Q: What does r²SCAN give for the neutral oxygen vacancy (site 1 of 8) in monoclinic Ge<sub>2</sub>HfO<sub>8</sub>Zr (Pm) (24-atom cell, μ<sub>i</sub> = μ<sub>i</sub>(pure element))?
A: The formation enthalpy is 4.9 eV.

Q: What does GGA-PBEsol give for orthorhombic AlCoNb (Amm2)?
A: The density of states within about 0.4 eV of the Fermi energy is 0.950 states/eV per atom.

Q: What does GGA-PBEsol give for the (001) face of monoclinic Cu<sub>4</sub>Hf<sub>2</sub>Ni<sub>3</sub> (C2/m) (18.1 Å thick film)?
A: The density of states within about 0.2 eV of the Fermi energy is 0.519 states/eV per atom.

Task: estimate the HSE result for cubic Al<sub>3</sub>SnV<sub>12</sub> (Fm-3).
Answer: density of states within about 0.4 eV of the Fermi energy 0.892 states/eV per atom and Γ-point frequency of the computational cell's topmost phonon branch 405.6 cm-1

Q: What does HSE give for Hf5TiN6 (R32)?
A: The density of states within about 0.4 eV of the Fermi energy is 0.216 states/eV per atom.

Task: estimate the r²SCAN result for Fe substituting for Ni in Sr2NiSi3 (Pmm2) (1 in 4).
Answer: unit-cell parameter a 3.964 Å, lattice parameter b 4.726 Å, c lattice constant 7.169 Å, average distance from the dopant site to its 3 nearest neighbors 2.343 Å and atomic volume change ΔΩ/Ω<sub>0</sub> 0.974 %

Task: estimate the GGA-PBEsol result for L12 MnPt3 (Pm-3m).
Answer: unit-cell parameter a 3.873 Å, density 18.30 g/cm3, avg. NN distance r<sub>NN</sub> 2.739 Å and minimum interatomic distance 2.739 Å
Experiment gives MnPt3 (Pm-3m) a = 3.89 Å (Cu3Au type, X-ray diffraction).

Q: What does GGA-PBEsol give for the neutral silver vacancy in rhombohedral AgGaPd<sub>2</sub>Sc<sub>4</sub> (R-3m) (32-atom supercell)?
A: The density of states within about 0.4 eV of the Fermi energy is 0.780 states/eV per atom.